{"formula": "H-passivated Si(100)-(2×1), each dimer atom bonded to one H", "case": "reaction Si-H* + B2H6 → Si-B2H5* + H2 (ligand exchange on a hydrogen-ended surface), 1.18 nm² cell", "xc": "RPBE//r²SCAN+rVV10", "remark": "not checked against measurements", "precursor-state adsorption energy before reaction (negative = bound) [eV]": 0.18}
{"formula": "pristine AlN(10-10)", "case": "etch step CH3Cl(g) → CH3 (on 1 Al and 1 N) + Cl (on 1 Al) (CH3Cl breaking its C-Cl bond), 0.93 nm² cell", "xc": "HSE06-D3(BJ)//r²SCAN+rVV10", "remark": "not checked against measurements", "adsorption energy of the pre-reaction complex (negative if exothermic) [eV]": -1.03, "energy of the product state with respect to the non-interacting reactants [eV]": -2.86}
{"formula": "bare WC(0001), ending in W", "case": "etch step CH3F(g) → CH2 (on 3 W) + F (on 1 W) + H (on 3 W) (CH3F breaking its C-F bond), 0.88 nm² cell", "xc": "rev-vdW-DF2//r²SCAN+rVV10", "remark": "not checked against measurements", "adsorption energy of the unreacted molecule (negative = exothermic) [eV]": -0.35, "reaction energy ΔE_r from the isolated reactants to the product [eV]": -2.63}
{"formula": "bilayer-stepped 4H-SiC(0001), otherwise H-saturated", "case": "reaction PH3(g) → PH2* + H* (dissociative adsorption) at two neighbouring atoms of a step's edge (bare C and bare C), 2.62 nm² cell", "xc": "r²SCAN+rVV10", "remark": "not checked against measurements", "precursor-state adsorption energy before reaction (negative = bound) [eV]": -1.46, "overall reaction energy, from the separated reactants to the product [eV]": -3.41}
{"formula": "bare β-Si3N4(10-10) slab", "case": "etch step CHF3(g) → CHF2 (on 1 N) + F (on 1 Si), with the surface's N-Si parted (CHF3 breaking its C-F bond), 1.32 nm² cell", "xc": "r²SCAN+rVV10", "remark": "not checked against measurements", "adsorption energy of the pre-reaction complex (negative if exothermic) [eV]": -0.54, "energy of the product state with respect to the non-interacting reactants [eV]": -4.74}
{"formula": "H-terminated Si(001)-(2×1) with one subsurface Ge atom directly below the reaction site", "case": "reaction Ge2H6(g) + H* → GeH3* + GeH4(g) (exchange with a surface group; the molecule's Ge atom gives one of its own H atoms to the leaving group, and takes the surface's) at a surface Si atom, 2.36 nm² cell", "xc": "rev-vdW-DF2//r²SCAN+rVV10", "remark": "not checked against measurements", "precursor-state adsorption energy before reaction (negative = bound) [eV]": -0.35, "reaction energy from separated reactants to separated products [eV]": -0.16, "reaction energy excluding product desorption (separated reactants to adsorbed products) [eV]": -0.31, "desorption energy of the gaseous product [eV]": 0.14}
{"formula": "unpassivated surface of amorphous InGaZnO4", "case": "etch step PF3(g) → F (on 1 In and 1 Zn) + PF2 (on 1 O) (PF3 breaking its P-F bond), 1.16 nm² cell", "xc": "RPBE//r²SCAN+rVV10", "remark": "not checked against measurements; one patch of a glass that a learned potential made", "adsorption energy of the pre-reaction complex (negative if exothermic) [eV]": 0.21, "energy of the product state with respect to the non-interacting reactants [eV]": -0.48}
{"formula": "(101)-oriented α-cristobalite SiO2 with 4.9 single surface silanol groups per square nanometer", "case": "etch step (*NH)2(*O)SiF + HF(g) → (*NH)2SiF2 + *OH (HF breaking the Si-O back bond; NH in place of two of the site's O neighbours), 1.63 nm² cell", "xc": "RPBE//r²SCAN+rVV10", "remark": "not checked against measurements", "adsorption energy of the pre-reaction complex (negative if exothermic) [eV]": -0.37, "energy of the product state with respect to the non-interacting reactants [eV]": 0.15, "ΔE_rxn (separated reactants → product, best site found) [eV]": 0.10}
{"formula": "fluorinated rutile GeO2(110), with 5.6 terminal F and 5.6 bridging F per nm²", "case": "etch step *GeF2 + HCl(g) → *GeF2-Cl + H (on 1 O) (HCl splitting its H-Cl bond), at a site with one Ge that starts bonded to O at 1.84, O at 1.84, O at 1.86, O at 1.86, F at 1.92 and F at 1.92 Å, 1.07 nm² cell", "xc": "r²SCAN+rVV10", "remark": "not checked against measurements; sensitive to the slab's thickness", "adsorption energy of the pre-reaction complex (negative if exothermic) [eV]": -0.28}
{"formula": "H-passivated Ge(100)-(2×1), each dimer atom bonded to one H", "case": "reaction Ge-H* + SiMe3(NMe2) → Ge-SiMe3* + HNMe2 (ligand exchange on a hydrogen-ended surface), 1.28 nm² cell", "xc": "rev-vdW-DF2//r²SCAN+rVV10", "remark": "not checked against measurements", "precursor-state adsorption energy before reaction (negative = bound) [eV]": -0.44, "reaction energy from separated reactants to separated products [eV]": -0.13, "reaction energy excluding product desorption (separated reactants to adsorbed products) [eV]": -0.42, "desorption energy of the gaseous product [eV]": 0.29}
{"formula": "clean (10-10)-oriented GaN surface", "case": "reaction GaCl3(g) → GaCl2* + Cl* (dissociative adsorption; GaCl2 goes to the N atom and Cl to the Ga atom) at two bonded surface atoms (bare Ga and bare N), 1.32 nm² cell", "xc": "r²SCAN+rVV10", "remark": "not checked against measurements", "precursor-state adsorption energy before reaction (negative = bound) [eV]": -3.25}
{"formula": "hydroxylated monoclinic ZrO2(-111), with 4.5 bridging OH per nm²", "case": "etch step HF(g) → F (on 1 Zr) + H (on 1 O) (HF splitting its H-F bond, starting over Zr and O), 1.33 nm² cell", "xc": "HSE06-D3(BJ)//r²SCAN+rVV10", "remark": "not checked against measurements", "adsorption energy of the pre-reaction complex (negative if exothermic) [eV]": -0.87, "energy of the product state with respect to the non-interacting reactants [eV]": -1.33}
{"formula": "La2O3 (0001) (hexagonal, hydroxylated, 10.0 OH/nm²)", "case": "reaction O-H* + Hf(NMe2)4 → O-Hf(NMe2)3* + HNMe2 (first ligand exchange), 1.20 nm² cell", "xc": "RPBE//r²SCAN+rVV10", "remark": "not checked against measurements", "precursor-state adsorption energy before reaction (negative = bound) [eV]": 1.38, "reaction energy from separated reactants to separated products [eV]": -0.12, "energy of the separated products relative to the separated reactants, at the best site found [eV]": -0.54, "reaction energy excluding product desorption (separated reactants to adsorbed products) [eV]": 0.51, "desorption energy of the gaseous product [eV]": -0.63}
{"formula": "otherwise H-terminated diamond (111) surface", "case": "reaction H(g) + Cl* → HCl(g) (abstraction by a radical) at a surface C atom, a neighbouring C bears H, 0.88 nm² cell", "xc": "ωB97M-V//r²SCAN+rVV10", "remark": "not checked against measurements", "precursor-state adsorption energy before reaction (negative = bound) [eV]": 0.06, "reaction energy from separated reactants to separated products [eV]": -0.65, "reaction energy excluding product desorption (separated reactants to adsorbed products) [eV]": -0.86, "desorption energy of the gaseous product [eV]": 0.21}
{"formula": "unpassivated a-HfO2 surface", "case": "reaction SiMe3(NMe2) → SiMe3* + NMe2* (dissociative adsorption), 1.19 nm² cell", "xc": "rev-vdW-DF2//r²SCAN+rVV10", "remark": "not checked against measurements; one patch of a glass that a learned potential made", "energy of adsorption of the unreacted species (exothermic taken as negative) [eV]": -1.51, "ΔE from reactants at infinite separation to product [eV]": -2.04, "reaction energy (from the separated reactants to the product, at the best site found) [eV]": -2.34}
{"formula": "tetragonal SrTiO3(001) (clean, SrO-terminated)", "case": "etch step CF3I(g) → CF3 (on 1 O and 2 Sr) + I (on 2 Sr) (CF3I breaking its C-I bond), 1.21 nm² cell", "xc": "RPBE//r²SCAN+rVV10", "remark": "not checked against measurements", "adsorption energy of the unreacted molecule (negative = exothermic) [eV]": -0.52, "reaction energy ΔE_r from the isolated reactants to the product [eV]": -3.11}
{"formula": "fluorinated bixbyite In2O3(111), with 3.4 F per nm²", "case": "ligand transfer F* + SiCl2(CH3)2 → Cl* + SiFCl(CH3)2, which hands Cl to a top In atom (originally bonded to 3 O and 3 F), 1.78 nm² cell", "xc": "HSE06-D3(BJ)//r²SCAN+rVV10", "remark": "not checked against measurements", "adsorption energy of the unreacted molecule (negative = exothermic) [eV]": -0.56, "reaction energy from the separated reactants to the separated products [eV]": -0.95, "E(adsorbed products) − E(separated reactants) [eV]": -1.45, "product desorption energy [eV]": 0.51}
{"formula": "bare Ru(0001) facet", "case": "reaction BCl3 → BCl2* + Cl* (dissociative adsorption), 1.01 nm² cell", "xc": "rev-vdW-DF2//r²SCAN+rVV10", "remark": "not checked against measurements", "precursor-state adsorption energy before reaction (negative = bound) [eV]": -1.59, "overall reaction energy, from the separated reactants to the product [eV]": -2.47}
{"formula": "uncovered Cu(110) surface", "case": "etch step HF(g) → F (on 2 Cu) + H (on 3 Cu) (HF breaking its H-F bond), 1.08 nm² cell", "xc": "rev-vdW-DF2//r²SCAN+rVV10", "remark": "not checked against measurements", "adsorption energy of the unreacted molecule (negative = exothermic) [eV]": -0.22, "reaction energy ΔE_r from the isolated reactants to the product [eV]": -0.61}
{"formula": "clean Si(001)-2×1, with one Ga atom just under the site", "case": "reaction SiH4(g) → SiH3* + H* (dissociative adsorption) at the two atoms of one dimer (bare Si and bare Si), 2.36 nm² cell", "xc": "RPBE//r²SCAN+rVV10", "remark": "not checked against measurements", "precursor-state adsorption energy before reaction (negative = bound) [eV]": 0.02, "overall reaction energy, from the separated reactants to the product [eV]": -1.65}
{"formula": "fluorinated wurtzite ZnO(10-10) with 11.9 F/nm²", "case": "ligand transfer F* + Zn(C2H5)2 → C2H5* + ZnF(C2H5), which hands C2H5 to a top Zn atom (originally bonded to 4 F and 1 O), 1.34 nm² cell", "xc": "HSE06-D3(BJ)//r²SCAN+rVV10", "remark": "not checked against measurements; its electronic state is in doubt; the surface is metastable, as it has a lower form", "adsorption energy of the unreacted molecule (negative = exothermic) [eV]": -0.61}
{"formula": "hydroxylated α-Al2O3(1-102), with 4.1 terminal OH and 4.1 bridging OH per nm²", "case": "reaction O-H* + SiMe3(NMe2) → O-SiMe3* + HNMe2 (first ligand exchange), 1.22 nm² cell", "xc": "RPBE//r²SCAN+rVV10", "remark": "not checked against measurements; other bonds change too", "precursor-state adsorption energy before reaction (negative = bound) [eV]": 0.14, "reaction energy from separated reactants to separated products [eV]": -0.43, "reaction energy excluding product desorption (separated reactants to adsorbed products) [eV]": -0.06, "desorption energy of the gaseous product [eV]": -0.38}
{"formula": "hydroxylated MgO(111), with 13.1 bridging OH per nm²", "case": "reaction OH* + aniline → NHPh* + H2O (surface group's replacement), 0.91 nm² cell", "xc": "rev-vdW-DF2//r²SCAN+rVV10", "remark": "not checked against measurements", "precursor-state adsorption energy before reaction (negative = bound) [eV]": -0.50}